compound & space group & system & functional & remark & result \\
\hline
Li₂NbAsO₆ & R3, #146 & substitutional Sn impurity at the As site, 1-in-4 replacement & AM05 & - & net magnetic moment of the simulation cell (spin only) 1 μB; maximum local spin moment 0.124 μB \\
HfZrO4 & I41/a & neutral Zr vacancy, 24-atom cell & PBE & - & net magnetic moment of the simulation cell (spin only) 3.998 μB; maximum local spin moment 0.565 μB \\
InGaN2 & P3m1 & Hg substituting for Ga, 1 in 9 & RPBE & doubtful & net magnetic moment of the simulation cell (spin only) 0.000 μB; maximum local spin moment 0.000 μB \\
ordered Hf₀.₇₅Zr₀.₂₅O₂ & Pmm2, #25 & substitutional N impurity at the O site (site 3 of 6), N doping level: 3.12% & PBE & - & net magnetic moment of the simulation cell (spin only) 1 μB; maximum local spin moment 0.705 μB \\
Ge3Si3N8 & C2 & neutral Ge vacancy (site 2 of 2), 28-atom cell & PBE+D2 & - & net magnetic moment of the simulation cell (spin only) 4 μB; maximum local spin moment 0.450 μB \\
Li₂TaSbO₆ & R3, #146 & substitutional Mo impurity at the Ta site, 1-in-4 replacement & mBJ & - & net magnetic moment of the simulation cell (spin only) 1 μB; maximum local spin moment 0.840 μB \\
ordered Cd₀.₂Zn₀.₈S₀.₈Se₀.₂ & Cm, #8 & neutral Zn-site vacancy (site 1 of 4), 30-atom supercell & LDA & doubtful & net magnetic moment of the simulation cell (spin only) 0.209 μB; maximum local spin moment 0.039 μB \\
ordered W₀.₅Mo₀.₅O₂ & P6̄m2, #187 & neutral W-site vacancy, 24-atom supercell & LDA & - & net magnetic moment of the simulation cell (spin only) 0.099 μB; maximum local spin moment 0.020 μB \\
ordered W₀.₅Mo₀.₅Se₂ & P3̄m1, #164 & neutral W interstitial, 36-atom supercell & rev-vdW-DF2 & doubtful & net magnetic moment of the simulation cell (spin only) 0.315 μB; maximum local spin moment 0.042 μB \\
BaSr4O5 & Immm & neutral O vacancy (site 3 of 3), 30-atom cell & PBEsol & - & net magnetic moment of the simulation cell (spin only) 0.095 μB; maximum local spin moment 0.003 μB \\
MgAg6Cl8 & Fm-3m & neutral Cl vacancy (6-fold site), 30-atom cell & LDA & doubtful & net magnetic moment of the simulation cell (spin only) 0.204 μB; maximum local spin moment 0.032 μB \\
zirconium trisulfide & P2₁/m, #11 & substitutional N impurity at the S site (site 3 of 3), +2% (001) epitaxial strain, dopant fraction 1/24 & r²SCAN+D3(BJ)-ATM & - & net magnetic moment of the simulation cell (spin only) 1 μB; maximum local spin moment 0.308 μB \\
bismuth oxysulfide & I4/mmm, #139 & substitutional P impurity at the O site, 1-in-10 replacement & PBEsol & doubtful & net magnetic moment of the simulation cell (spin only) 0.203 μB; maximum local spin moment 0.043 μB \\
Si6Ge5Sn & P3m1 & neutral Ge interstitial, 36-atom cell & PBEsol0 & doubtful: the moment doesn't fit the electron count, so bands are partly filled on this k-mesh & net magnetic moment of the simulation cell (spin only) 0.504 μB; maximum local spin moment 0.042 μB \\
MnFe₅Se₆ & P3̄m1, #164 & substitutional Sb impurity at the Se site (site 2 of 3), 1-in-18 replacement & LDA & doubtful & net magnetic moment of the simulation cell (spin only) 19.61 μB \\
K3B2Ta3O12 & P-62m & Ni substituting for B, 1 in 4 & LDA+U & - & net magnetic moment of the simulation cell (spin only) 3 μB; maximum local spin moment 1.702 μB \\
ordered GaTe₀.₇₅S₀.₂₅ & P3m1, #156 & substitutional P impurity at the S site, 1-in-4 replacement & PBE+D3(BJ) & doubtful: the moment doesn't fit the electron count, so bands are partly filled on this k-mesh & net magnetic moment of the simulation cell (spin only) 0.557 μB; maximum local spin moment 0.054 μB \\
ordered In₀.₅Al₀.₅Se₀.₅Te₀.₅ & P3m1, #156 & substitutional Sb impurity at the Se site (next to 3 Al), Sb doping level: 12.5% & rev-vdW-DF2 & doubtful & net magnetic moment of the simulation cell (spin only) 0.311 μB; maximum local spin moment 0.027 μB \\
beta-Si3N4 & P63/m & C substituting for N (site 1 of 2), 1 in 16 & r²SCAN+D4 & - & net magnetic moment of the simulation cell (spin only) 1 μB; maximum local spin moment 0.391 μB \\
ScBi₂AlO₆ & R3, #146 & substitutional Ge impurity at the Bi site (site 1 of 2), 1-in-6 replacement & PBEsol & - & net magnetic moment of the simulation cell (spin only) 1 μB; maximum local spin moment 0.174 μB \\
HfZr3O8 & Pmm2 & F substituting for O (site 1 of 6), 12.5% F & LDA & doubtful: the moment doesn't fit the electron count, so bands are partly filled on this k-mesh & net magnetic moment of the simulation cell (spin only) 0.585 μB; maximum local spin moment 0.145 μB \\
GaAlAs2 & P3m1 & Pb substituting for Al (site 3 of 3), 1 in 12 & LDA & doubtful & net magnetic moment of the simulation cell (spin only) 0.452 μB; maximum local spin moment 0.048 μB \\
ordered PbZr₀.₅Ti₀.₅O₃ & I4mm, #107 & substitutional F impurity at the O site (site 2 of 3), F doping level: 16.7% & r²SCAN & - & net magnetic moment of the simulation cell (spin only) 0.991 μB; maximum local spin moment 0.776 μB \\
ordered Bi₂S₁.₅Te₁.₅ & - & substitutional As impurity at the S site (3-fold site) in a sheet, 1-in-6 replacement & r²SCAN & doubtful & net magnetic moment of the simulation cell (spin only) 1 μB \\
BiSbSeTe2 & - & neutral Sb vacancy in a sheet, 35-atom cell & PBE+D3(BJ) & - & net magnetic moment of the simulation cell (spin only) 0.954 μB; maximum local spin moment 0.049 μB \\
ordered Hf₀.₂₅Ti₀.₇₅O₂ & P2/m, #10 & substitutional Cl impurity at the O site (site 3 of 4), Cl doping level: 12.5% & revPBE & - & net magnetic moment of the simulation cell (spin only) 0.999 μB; maximum local spin moment 0.337 μB \\
Na₂PdC₂ & P3̄m1, #164 & neutral antisite Pd on the Na sublattice, biaxial ε_∥ = -2%, (0001) plane in the ordered lattice's basis, cell size 30 atoms & PBEsol & doubtful & net magnetic moment of the simulation cell (spin only) 1 μB \\
ordered Hf₀.₅Zr₀.₅NCl & - & substitutional In impurity at the Zr site in a sheet, 1-in-4 replacement & PBE & - & net magnetic moment of the simulation cell (spin only) 1 μB; maximum local spin moment 0.224 μB \\
Hf₃S₅Se & - & substitutional As impurity at the S site (site 1 of 2) in a sheet, As doping level: 20% & SCAN & doubtful: the moment doesn't fit the electron count, so bands are partly filled on this k-mesh & net magnetic moment of the simulation cell (spin only) 0.840 μB; maximum local spin moment 0.190 μB \\
ordered W₀.₅Mo₀.₅STe & P6̄m2, #187 & neutral interstitial H atom, 24-atom supercell & PBE & doubtful & net magnetic moment of the simulation cell (spin only) 0.000 μB; maximum local spin moment 0.000 μB \\
ordered AlAs₀.₇₅Sb₀.₂₅ & R3m, #160 & neutral Al-site vacancy (site 3 of 4), 32-atom supercell & r²SCAN & - & net magnetic moment of the simulation cell (spin only) 1.074 μB; maximum local spin moment 0.233 μB \\
MnMoO4 & P2/c & neutral Mo vacancy, 24-atom cell & r²SCAN+rVV10 & not the ground state & net magnetic moment of the simulation cell (spin only) 14 μB; maximum local spin moment 2.856 μB \\